Hf2Cr3Ir intermetallic (space group P6_3/mmc, no. 194), 193Ir Mössbauer effect
functional: DFT (r2SCAN)
isomer shift against Ir metal (Ir): 1.78 mm/s

La4BiSb2Se (space group P2/m, no. 10)
functional: r²SCAN+rVV10
states at Fermi level with spin-orbit coupling: 0.30 per eV per atom

Mn5(SO4)(OH)8 (space group P-1, no. 2)
functional: r²SCAN+U
hole mass (at 18° from [111]): 12 m_e
hole mass (at 10° from [11−1]): 32 m_e

MoMn2GeN (space group P4/mmm, no. 123)
functional: DFT (r2SCAN)
mean Bader basin volume (Mo): 14.5 Å³
mean Bader basin volume (Mn): 10.7 Å³
mean Bader basin volume (Ge): 18.5 Å³
mean Bader basin volume (N): 8.8 Å³

Y2Cu4AlSi3 (yttrium copper aluminum silicide) (space group P-4m2, no. 115)
functional: DFT (r2SCAN)
reflectance (450 nm): 51 %
reflectance (550 nm): 45 %
reflectance (633 nm): 48 %
reflectance (650 nm): 48 %

TlTiSbO6 (space group P312, no. 149)
functional: r²SCAN + SOC
r2SCAN gap with the coupling: 2.04 eV

Hf2Ni3Au intermetallic (space group P4mm, no. 99)
functional: DFT (r2SCAN)
mean interband ε2 from 800 to 2500 nm: 18

Sc4Mg intermetallic (space group I4/mmm, no. 139)
functional: DFT (r2SCAN)
colour CIELAB (L*): 77
colour CIELAB (a*): -1
colour CIELAB (b*): 4
colour CIELAB (C*): 4

Ba2Mo2F11 (barium molybdenum fluoride) (space group P3_2, no. 145)
functional: r²SCAN+U
other spins edge below the valence band top: 1.82 eV
other spins edge above the conduction band bottom: 1.10 eV

C12H6Cl2N4O5 (space group P-1)
functional: r²SCAN+rVV10
mean Bader basin volume (C): 10.0 Å³
mean Bader basin volume (H): 5.9 Å³
mean Bader basin volume (O): 15.6 Å³
mean Bader basin volume (N): 8.1 Å³
mean Bader basin volume (Cl): 30.0 Å³

KLuPo2 (space group R-3m, no. 166)
functional: r²SCAN + SOC
valence spin splitting: 0.00 meV
valence spin splitting coefficient α: 0.00 eV Å
conduction spin splitting: 0.00 meV
conduction spin splitting coefficient α: 0.00 eV Å

CsTlCu2Se2 (space group Cmcm)
functional: r²SCAN+rVV10
mean Bader charge (Cs): 0.77 e
mean Bader charge (Tl): 0.45 e
mean Bader charge (Cu): 0.19 e
mean Bader charge (Se): -0.81 e

Ba3V4(PO4)6 (space group P2_1, no. 4)
functional: r²SCAN+U
mean Bader charge (Ba): 1.69 e
mean Bader charge (V): 2.07 e
mean Bader charge (P): 3.89 e
mean Bader charge (O): -1.53 e

double perovskite Sr2CaUO6
functional: DFT (r2SCAN)
energy of formation: -3.39 eV per atom

Sc3Ru2Zn (space group P4/mmm)
functional: DFT (r2SCAN)
colour CIELAB (L*): 73
colour CIELAB (a*): 0.00
colour CIELAB (b*): 2
colour CIELAB (C*): 2

C9H10NO12Pr (space group P-1)
functional: r²SCAN+rVV10
remark: 4f levels left out
gap slope with pressure: -34.6 meV/GPa
computed gap slope with log volume: 1.00 eV
computed least direct gap slope with log volume: 0.90 eV
hydrostatic bulk modulus: 28.9 GPa

GeSb4Te4 (space group P-3m1, no. 164)
functional: r²SCAN+rVV10
interband ε2 (0.5 eV): 28
interband ε2 (0.75 eV): 31
interband ε2 (1 eV): 44
interband ε2 (1.25 eV): 67
interband ε2 (1.5 eV): 73
interband ε2 (2 eV): 47

CaLa2Mn3O9 (space group P-3c1)
functional: r²SCAN+U
energy of formation: -2.88 eV per atom

Tl5Te3 (thallium telluride) (space group I4/mcm, no. 140)
functional: r²SCAN+rVV10
bulk modulus: 32 GPa

GeBi2Po4 (space group R-3m, no. 166)
functional: hybrid DFT (HSE06)
computed band gap: 0.28 eV

La12Co6Ga intermetallic (space group Im-3, no. 204)
functional: DFT (r2SCAN)
mean Bader basin volume (La): 28.2 Å³
mean Bader basin volume (Co): 22.3 Å³
mean Bader basin volume (Ga): 41.6 Å³

Mg2PdAu intermetallic (space group Fm-3m, no. 225)
functional: DFT (r2SCAN)
absorption of a small sphere in water (400 to 700 nm): 24 μm²/μm³
absorption of a small sphere in water (700 to 1350 nm): 1.4 μm²/μm³

La3Si (space group Cmcm)
functional: DFT (r2SCAN)
shear modulus: 18.8 GPa
Young's modulus: 47.6 GPa
Poisson ratio: 0.27
density: 5.63 g/cm³
hydrostatic bulk modulus: 33.4 GPa
universal anisotropy index: 0.49

Ba2Ir2Sn2N (barium iridium tin nitride) (space group C2/m, no. 12), 193Ir Mössbauer effect
functional: DFT (r2SCAN)
isomer shift against Ir metal (Ir): 0.72 mm/s

MgZn4Se5 (magnesium zinc selenide) (space group P3m1, no. 156)
functional: DFT (r2SCAN)
electron mass (in the ab plane): 0.15 m_e
electron mass (along c): 0.16 m_e

Ca3Ag2Zn intermetallic (space group P4/mmm, no. 123)
functional: DFT (r2SCAN)
permittivity at 633 nm (ε1): -8.0
permittivity at 633 nm (ε2): 6.3

HgCdF2 (space group R-3m)
functional: r²SCAN+rVV10
nearest neighbours (Cd–F): 2.24 Å
nearest neighbours (Hg–F): 3.04 Å

Y6GeTe3S2 (space group C2/m, no. 12)
functional: r²SCAN+rVV10
field gradient Vzz (Ge): 0.27 ×10²¹ V/m²
field gradient's asymmetry (Ge): 0.08
quadrupole coupling size (Ge): 1.27 MHz
highest NQR line (Ge): 0.212 MHz
field gradient Vzz (S): -0.08 ×10²¹ V/m²
field gradient's asymmetry (S): 0.22

Cs2KGa9 intermetallic (space group I-4m2, no. 119)
functional: r²SCAN + SOC
valence spin splitting: 30 meV
conduction spin splitting: 2 meV

BaIrAgGa2 (space group P4/mmm)
functional: DFT (r2SCAN)
field gradient Vzz (Ga): -24.2 ×10²¹ V/m²
field gradient's asymmetry (Ga): 0.19
quadrupole coupling size (Ga): 99.9 MHz
highest NQR line (Ga): 50.2 MHz

C15H24CrN3 (space group R3)
functional: r²SCAN+rVV10
shear modulus: 5.8 GPa
Young's modulus: 15.0 GPa
Poisson ratio: 0.29
density: 1.34 g/cm³
hydrostatic bulk modulus: 11.7 GPa
universal anisotropy index: 1.8

C6H3Cl3O (space group P2_1/c, no. 14)
functional: r²SCAN+rVV10
energy of formation: -0.24 eV per atom